Computed values

When the (001) surface of In2PSb (P21/m) (10.8 Å film) is calculated with WC, the work function is 4.02 eV.
We ran SevenNet-0 (machine-learned potential) on the Mg2SSe(010) surface (Pmmn, No. 59) (5.3-Å-thick slab) and found that its surface energy per unit area is 0.23 J m⁻².
We ran hybrid DFT (HSE06) on the (001) surface of V3WCr (C2/m) (11.7 Å film) and found that its electronic DOS in a window of about ±0.2 eV centered on the Fermi energy is 0.622 states/eV per atom.
When the Ba3Pd2Ga2(100) surface (Immm, No. 71) (8.7-Å-thick slab) is calculated with vdW-DF-cx, the electronic DOS in a window of about ±0.2 eV centered on the Fermi energy is 0.693 states/eV per atom.
We ran r2SCAN+rVV10 on the neutral point defect S(Sn) (site 2 of 2) in Hf3Sn2S3Se7 (P3m1, No. 156) (45-atom simulation cell, with respect to the elemental phases) and found that its defect formation enthalpy ΔHf is 2.40 eV.
We ran DFT (r2SCAN) on Au substituting for Mn (3-fold site) in Mn23C6 (Fm-3m) (1 in 23) (remark: doubtful) and found that its electronic DOS in a window of about ±0.4 eV centered on the Fermi energy is 0.618 states/eV per atom, its spin polarization near the Fermi level is 7.79 %, its total spin moment per cell is 3.737 μB and its largest atomic spin magnetic moment is 3.595 μB.
When the neutral point defect Ni(Mn) (next to 6 Fe, 3 Mn, 1 Ni and 2 Pt) in Mn2Fe3PtNi2 (Pm, No. 6) (32-atom simulation cell, with respect to the elemental phases) is calculated with MACE-MPA-0 (machine-learned potential), the defect formation enthalpy ΔHf is -0.23 eV.
We ran DFT (PBEsol) on Cs2SnCl6 (P-3m1, No. 164) and found that its lowest zone-center optical phonon frequency (negative if imaginary) is 39.66 cm⁻¹.
We ran DFT (PBEsol) on the point defect Sc(Zr) (site 2 of 2) in Hf2Zr3CrN6 (P-3m1, No. 164) (1-in-9 replacement) (remark: doubtful) and found that its total spin moment per cell is 5.693 μB.
We ran PBEsol+U on the GdCo2B2(101) surface (I4/mmm, No. 139) (9.9-Å-thick slab) (remark: doubtful: it includes the strain energy of another functional's geometry) and found that its surface energy per unit area is 2.70 J m⁻².
We ran PBEsol+DMFT on the point defect Ni(Co) (16-fold site) in HfCo5 (F-43m, No. 216) (1-in-20 replacement) and found that its largest paramagnetic-state d-shell local moment at long times is 1.417 μB and its max. d-shell μ_inst is 1.789 μB.
We ran DFT (r2SCAN) on the point defect In(Pd) in MoPd2 (I4/mmm, No. 139) (1-in-18 replacement) and found that its length of lattice vector a is 2.744 Å, its lattice parameter c is 12.05 Å, its mean dopant–neighbour distance over the 12 closest atoms is 2.818 Å and its volumetric strain based on volume per atom is 1.303 %.